Simulation summary

orthorhombic tridymite (silica) (C222₁), (110) surface, film 13.1 angstroms in thickness
functional: DFT (PBEsol)
E_vac − E_VBM: 6.53 eV
expt.: SiO2 (amorphous): ionisation energy 9.4 eV

HfGe2TiO8 (C222)
functional: DFT (PBE)
computed bandgap energy: 2.90 eV

Na₂HF (P4/mmm)
functional: DFT (PBEsol)
unit cell dimension a: 3.323 Å
lattice constant c: 4.686 Å
mass density: 2.118 g/cm³
mean nearest-neighbour (NN) spacing: 2.343 Å
shortest interatomic distance d_min: 2.343 Å

GeSi₂C₂Sn (I4̄m2), As_Sn, substituted fraction x = 1/5
functional: DFT (r2SCAN)
unit cell dimension a: 3.488 Å
lattice constant c: 14.95 Å
⟨d_NN⟩ (dopant site, 4-fold coordination): 2.000 Å
ΔV_atom/V_atom: -1.862 %

ScInN2, (110) film, about 9 Å thick ({100} on the underlying cubic axes), with Ga for the outermost Sc
functional: DFT (PBEsol)
mean nearest-neighbour (NN) spacing: 2.184 Å
separation of the outermost nuclei along the surface normal: 6.939 Å
distance from a substituted site to the nearest host atom in the film: 2.025 Å

ordered GeSe₀.₅Te₀.₅ (P3m1), V_Ge[0] (site 6 of 6), 36-atom supercell, elemental reference states
functional: DFT (PBEsol)
E_form: 0.54 eV

AlBAs₂ (R3m), (112̄0) surface, film 7.4 angstroms in thickness
functional: DFT (PBE)
computed minimum vertical band gap: 1.007 eV

In₂NAs (R3m), V_In[0] (3-fold site), -2% biaxial epitaxial strain on (0001) (ordered-phase indexing), 28-atom simulation cell, elemental phases as reference
functional: DFT (r2SCAN)
E_form: 2.57 eV

GaTe, sheet
functional: DFT-LDA
E_vac − E_VBM: 5.28 eV

Li₆SbBi (R3̄m), Bi_Sb[0], -0.5% biaxial strain in the (0001) plane (cubic {111}), 32-atom supercell, referenced to the pure elements
functional: DFT (r2SCAN)
remark: doubtful: it includes the strain energy of another functional's geometry
E_form: 0.46 eV

Ge2SnSiO8 (Pmmm)
functional: SevenNet-0 (machine-learned potential)
formation enthalpy: -1.83 eV per atom

CoCu (P6̄m2), (112̄0) surface, film 6.2 angstroms in thickness
functional: MACE-MPA-0 (machine-learned potential)
surface energy: 1.82 J/m2

cubic ZnIn2S4 (Fd-3m)
functional: HSE06@PBE
computed bandgap energy: 2.05 eV
expt.: band gap 2.4 eV (spinel, 80 K, photoluminescence and resonant Raman)

Mo₄S₄Se₃Te (P3m1), Bi_Mo (site 1 of 4), substituted fraction x = 1/12
functional: PBE+D3(BJ)
unit cell dimension a: 3.264 Å
lattice constant c: 25.32 Å
⟨d_NN⟩ (dopant site, 6-fold coordination): 2.915 Å
ΔV_atom/V_atom: 2.809 %

SnSi2 (Imm2), (010) surface, 6.2 Å film, hydrogen-capped
functional: WC
computed minimum vertical band gap: 1.054 eV

D0a TaNi₃
functional: DFT (r2SCAN)
near-Fermi-level density of states (DOS, window half-width ≈ 0.4 eV): 0.599 states/eV per atom